Computed values

Calculations on a neutral Se-on-Cr antisite (site 2 of 2) in Cr3Se4 (space group P-1) (28-atom cell, Cr-rich) with hybrid DFT (HSE06) (remark: doubtful: it includes the strain energy of another functional's geometry) yield an E_form of 5.99 eV.

With r2SCAN+SOC, we obtain for a neutral Cu vacancy (V_Cu) in Mg3AgCu2 (space group P4/mmm) (24 atoms per supercell, pure elements as reference) (remark: doubtful: it includes the strain energy of another functional's geometry) an E_form of 0.54 eV.

With hybrid DFT (HSE06), we obtain for the neutral N self-interstitial (N_i) in HfTiN2 (space group P6_3/mmc) (32 atoms per supercell, pure elements as reference) (remark: doubtful: it includes the strain energy of another functional's geometry) an E_form of 3.84 eV.

Calculations on a neutral Hf vacancy (V_Hf) (14-fold site) in Hf3InN (space group Cmcm) (30 atoms per supercell, pure elements as reference) with OFR2 (remark: doubtful: it includes the strain energy of another functional's geometry) yield an E_form of 2.62 eV.

Calculations on a neutral Al vacancy (V_Al) in Y8GaAl2 (space group P-1) (33 atoms per supercell, pure elements as reference) with DFT (r2SCAN) yield an E_form of 2.01 eV.

With SevenNet-0 (machine-learned potential), we obtain for a neutral N vacancy (V_N) (next to 4 In and 2 Sc) in ScInN2 (space group C2/c) (32 atoms per supercell, pure elements as reference) an E_form of 2.00 eV.

With DFT (LDA), we obtain for neutral antisite As on the Al sublattice (As_Al) (next to 2 As and 2 Sb) in InAl4As3Sb2 (space group Cm) (30 atoms per supercell, pure elements as reference) (remark: doubtful: it includes the strain energy of another functional's geometry) an E_form of 1.64 eV.

With MS0, we obtain for a neutral Sr vacancy (Vac_Sr) (6-fold site) in Sr3VSi2O8 (space group P-3m1) (42 atoms per supercell, pure elements as reference) (remark: doubtful: it includes the strain energy of another functional's geometry) an E_form of 3.48 eV.

With r2SCAN+D3(BJ), we obtain for a neutral C vacancy (V_C) in C2BiO3 (space group C2/m) (36 atoms per supercell, pure elements as reference) an E_form of 0.63 eV.

With optB88-vdW, we obtain for a neutral C-on-Al antisite in TiMoAlC (space group P63mc) (32-atom cell, from the pure elements) (remark: doubtful: it includes the strain energy of another functional's geometry) an E_form of 3.85 eV.

Calculations on a neutral Ir vacancy (V_Ir) (next to 8 Al and 2 Pt) in Ir2PtCuAl8 (space group P422) (24 atoms per supercell, pure elements as reference) with PET-MAD-S 1.6 (machine-learned potential) yield an E_form of 2.55 eV.

Calculations on a neutral Ag vacancy (V_Ag) in AgCu2 (space group I4/mmm) (27-atom supercell, Cu-rich conditions) with PET-OMat-S (machine-learned potential) yield an E_form of 1.16 eV.

Calculations on neutral antisite Ga on the P sublattice (Ga_P) (site 2 of 5) in Ga5AlP5Sb (space group Pmm2) (24 atoms per supercell, pure elements as reference) with hybrid DFT (HSE06) (remark: doubtful: it includes the strain energy of another functional's geometry) yield an E_form of 2.95 eV.

With DFT (LDA), we obtain for a neutral Al vacancy (V_Al) (site 1 of 2) in AlGaN2 (space group P3m1) (32 atoms per supercell, pure elements as reference) (remark: doubtful: it includes the strain energy of another functional's geometry) an E_form of 9.70 eV.

With rMS-RPBEl, we obtain for a neutral Ar interstitial in Y6RuI10 (space group P-1) (34-atom cell, from the pure elements) (remark: doubtful: it includes the strain energy of another functional's geometry) an E_form of 1.49 eV.

Calculations on a neutral Hf vacancy (V_Hf) (next to 5 Bi, 3 Hf and 1 Ti) in Hf3TiBi4 (space group Pmmn) (32 atoms per supercell, pure elements as reference) with r2SCAN+D3(BJ)-ATM (remark: doubtful: it includes the strain energy of another functional's geometry) yield an E_form of 2.27 eV.

Calculations on neutral antisite Ru on the Mn sublattice (Ru_Mn) (site 2 of 4) in NbMn8Ru3 (space group P3m1) (36 atoms per supercell, pure elements as reference) with SCAN+rVV10 (remark: doubtful: it includes the strain energy of another functional's geometry) yield an E_form of 0.16 eV.

With DFT-PBEsol, we obtain for a neutral H interstitial defect (H_i) in YScSe2 (space group R3m) (28 atoms per supercell, pure elements as reference) an E_form of -0.64 eV.

Calculations on neutral antisite Pd on the Nb sublattice (Pd_Nb) in Nb4Pd5 (space group I4/mmm) (27-atom supercell, Pd-rich conditions) with DFT (r2SCAN) yield an E_form of -0.78 eV.

Calculations on neutral antisite Ge on the Sn sublattice (Ge_Sn) in Nb3Mo3SnGe (space group R3) (32 atoms per supercell, pure elements as reference) with r2SCAN+SOC (remark: doubtful: it includes the strain energy of another functional's geometry) yield an E_form of -0.73 eV.

Calculations on a neutral Se vacancy (V_Se) (site 2 of 2) in Sc4GeSe3 (space group I4/mmm) (32 atoms per supercell, pure elements as reference) with hybrid DFT (HSE06) (remark: doubtful: it includes the strain energy of another functional's geometry) yield an E_form of 4.21 eV.

With DFT (LDA), we obtain for a neutral S interstitial in CdHg4SSe4 (space group Imm2) (30-atom cell, from the pure elements) (remark: doubtful: it includes the strain energy of another functional's geometry) an E_form of 0.96 eV.

Calculations on neutral antisite N on the S sublattice (N_S) in Sc2NS (space group P6_3/mmc) (32 atoms per supercell, pure elements as reference) with DFT-PBEsol yield an E_form of 1.63 eV.

With LAK, we obtain for a neutral As vacancy (V_As) in AlB3P3As (space group Pm) (32 atoms per supercell, pure elements as reference) (remark: doubtful: it includes the strain energy of another functional's geometry) an E_form of 2.85 eV.

With DFT (r2SCAN), we obtain for a neutral S interstitial in Cd6S5Se (space group R3) (24-atom cell, from the pure elements) an E_form of 1.36 eV.

Calculations on neutral antisite Se on the Sn sublattice (Se_Sn) in K2SnSe3 (space group P-1) (36 atoms per supercell, pure elements as reference) with DFT (LDA) (remark: doubtful: it includes the strain energy of another functional's geometry) yield an E_form of 1.95 eV.

With SevenNet-l3i5 (machine-learned potential), we obtain for a neutral P interstitial in AsP3 (space group R3) (36-atom cell, P-rich) an E_form of 0.95 eV.

Calculations on a neutral Ca-on-Al antisite (site 3 of 3) in Ca2PtPd3Al4 (space group P-4m2) (40-atom cell, from the pure elements) with hybrid DFT (HSE06) (remark: doubtful: it includes the strain energy of another functional's geometry) yield an E_form of 1.50 eV.

With DFT (LDA), we obtain for a neutral Se vacancy (V_Se) (site 2 of 3) in TaWSe3Te (space group Imm2) (24 atoms per supercell, pure elements as reference) (remark: doubtful: it includes the strain energy of another functional's geometry) an E_form of 3.66 eV.

With DFT-PBEsol, we obtain for a neutral Cu-on-Al antisite (next to 12 Al) in CuAl7 (space group P1) (32-atom cell, Al-rich) an E_form of -0.01 eV.

With DFT (r2SCAN), we obtain for a neutral As vacancy (V_As) (site 1 of 3) in InGa6As3Sb4 (space group Imm2) (28 atoms per supercell, pure elements as reference) an E_form of 2.99 eV.

With hybrid DFT (HSE06), we obtain for a neutral Li interstitial defect (Li_i) in GeSi4C5 (space group C2) (40 atoms per supercell, pure elements as reference) (remark: doubtful: it includes the strain energy of another functional's geometry) an E_form of 2.38 eV.